Simulation summary

Formula & Space group & System & Theory & Remark & Formation energy [eV] \\
\hline
hexagonal GeNi₆Zn₂ & P-62m & neutral interstitial O atom (Oᵢ), 27 atoms per supercell, pure elements as reference & DFT-r2SCAN & - & 0.30 \\
Th2Zn17-type Fe₁₇N₃Y₂ & - & neutral vacant Fe site (VFe) (site 2 of 4), 44 atoms per supercell, pure elements as reference & r²SCAN+rVV10 & doubtful: it includes the strain energy of another functional's geometry & 2.15 \\